DFT results

Formula & Symmetry & System & Method & Remark & Result & expt. \\
\hline
CsKCdO$_2$ & C2/m & - & r2SCAN+rVV10 & - & heat of formation -1.26 eV atom⁻¹ & - \\
NaLaGeO$_4$ & P4/nmm & in the NaLaHfO$_4$ lattice & DFT (r2SCAN) & doubtful: two programs disagree under PBEsol & avg. NN distance r$_{NN}$ 2.144 Å & - \\
CdAlAsSe & R3m & - & SevenNet-0+D3(BJ) (machine-learned potential) & - & heat of formation -0.50 eV atom⁻¹ & - \\
ordered Mg$_{0.5}$Hg$_{0.5}$S & R-3m & under an applied pressure of 4 GPa & PET-MAD-S 1.6+D3(BJ) (machine-learned potential) & - & V/N 21.8 Å^3/atom & - \\
Mg2IrPtCu4 & I4/mmm & - & HSEsol & - & calculated E$_{gap}$ 0.00 eV & - \\
Mg3Pd6Ag2Au & C2/m & - & hybrid DFT (HSE06) & - & near-Fermi-level density of states (DOS, window half-width ≈ 0.4 eV) 0.213 states/eV per atom; mixing energy relative to MgPd$_2$Ag and MgPd$_2$Au in the P4/mmm structure -1.163 meV/atom & - \\
tetragonal zirconia & - & [100]–[001] shear strain: +4.5% & AM05 & - & orientationally averaged electronic relative permittivity ε$_r$,∞ 5.517; isotropically averaged refractive index n(λ → ∞) 2.349 & ZrO2 (tetragonal, P42/nmc): refractive index 2.05 (film, visible region, approximate); unstrained ZrO2 (tetragonal, P42/nmc): electronic permittivity 4.9 (orientation average) \\
TaNb$_2$C$_3$ & P-6m2 & in the TaMo$_2$C$_3$ lattice & hybrid DFT (HSE06) & - & near-Fermi-level density of states (DOS, window half-width ≈ 0.4 eV) 0.548 states/eV per atom & - \\
sodium hexachlorozirconate (Na$_2$ZrCl$_6$) & R-3 & - & DFT (r2SCAN) & doubtful: it includes the strain energy of another functional's geometry & heat of formation -2.13 eV atom⁻¹ & Na2ZrCl6 (P-3m1): formation enthalpy -1835 kJ/mol (298 K) \\
cobalt aluminide (CoAl) & P2$_1$3 & - & rVV10 & doubtful: it includes the strain energy of another functional's geometry & heat of formation -0.43 eV atom⁻¹ & CoAl (ξ): formation enthalpy -110 kJ/mol \\
ordered Ba$_{0.875}$Sr$_{0.125}$Si$_2$ & Pm & - & rev-vdW-DF2 & doubtful: it includes the strain energy of another functional's geometry & mixing energy relative to BaSi$_2$ and SrSi$_2$ in the Pnma structure -1.434 meV/atom & - \\
wurtzite gallium phosphide & P6$_3$mc & +1.5% equibiaxial strain in (11-20), other strain components zero & DFT-PBEsol & doubtful & orientationally averaged electronic relative permittivity ε$_r$,∞ 10.61; isotropically averaged refractive index n(λ → ∞) 3.257 & unstrained GaP (F-43m): electronic permittivity 9.11 (300 K), refractive index 3.31 (visible) \\